Calculated properties

With r2SCAN+rVV10, we obtain for ZnGaSnSb₃ (space group C222) a net magnetization of 0.00 Bohr magnetons per atom. With r2SCAN+rVV10, we obtain for CoMn₂Br₆ (space group Pnnm) a D_calc of 4.81 g/cc, an E_hull (compound itself excluded from the hull) of 49 meV atom⁻¹ and a cohesive energy Ec of 3.28 eV atom⁻¹. Calculations on Pt₃RhO₅ (space group P1) with DFT-r2SCAN yield a V/N of 12.4 Å3/atom. Calculations on SrV₂O₄Se₂ (space group C2/m) with DFT-r2SCAN yield a largest atomic magnetic moment of 0.71 μB, a magnetic polarization J of 0.00 T and a lowest energy among non-FM spin configurations, referenced to FM of -4 meV per magnetic atom. With r2SCAN+rVV10, we obtain for Sb₂SiS₅ (space group C2) a V/N of 28.4 Å3/atom. Calculations on FeRhO₃ (space group P6₃/mmc) with r2SCAN+U yield a shear modulus G of 88 GPa and an elastic modulus of 233 GPa. Calculations on a (131̄) slab of TeO₃ (tellurium trioxide) (space group C2) with DFT-r2SCAN (remark: may be polar) yield a surface energy of 0.61 J/m^2. Calculations on BPS₄ (boron thiophosphate) (space group I4̄) with DFT-r2SCAN yield a shear modulus G of 31 GPa and an elastic modulus of 76 GPa.